orthorhombic BaLaPd₂ in Pmmn was studied in r2SCAN meta-GGA, where its rigidity modulus equals 14 GPa and its elastic modulus equals 37 GPa.

Within r2SCAN meta-GGA, orthorhombic Ni₄GeP in Pnma is found to have an average volume per atom of 11 Å³/atom.

Within r2SCAN meta-GGA, the (10-3) surface of Ti9O2N8 in C2/m is found to have a work function φ of 3.0 eV.

triclinic AlGeO₂(AsO₄) in P1 was studied in r2SCAN meta-GGA, where its density ρ equals 3.64 g/cm³, its energy relative to the most stable decomposition products equals 61 meV/atom and its cohesive energy E_c equals 5.04 eV atom⁻¹.

Within r2SCAN meta-GGA, monoclinic LiSi₈As₃ in P2₁/m is found to have a density ρ of 2.89 g/cm³, an energy relative to the most stable decomposition products of 23 meV/atom and a cohesive energy E_c of 4.09 eV atom⁻¹.

Within r2SCAN+U, cubic CoF₂ in Fm3̄m is found to have a magnetization M of 0.0 Bohr magnetons per atom.

Within r2SCAN meta-GGA, monoclinic CaYCo₂Al₄ in P2₁/m is found to have a density ρ of 4.09 g/cm³, a cohesive energy E_c of 4.14 eV atom⁻¹ and a DOS at E_F of 0.679 per eV per atom.

orthorhombic Ag₂FeSnSe₄ in Pmn2₁ was studied in r2SCAN+rVV10, where its calculated band gap equals 0.2 eV.